Formula; Symmetry; Case; Theory; Ordering energy ΔE_ord from a machine-learned interatomic potential, in cells optimised with that potential and not with DFT [meV atom⁻¹]
Mg2ZnAs2; P3m1; pair: Mg Zn; a learned potential, in random cells that it relaxed and DFT didn't; 56
ScZrRu2; Fm-3m; pair: Sc Zr; a learned potential, in random cells that it relaxed and DFT didn't; 6
TaMoB2; Amm2; pair: Mo Ta; a learned potential, in random cells that it relaxed and DFT didn't; 12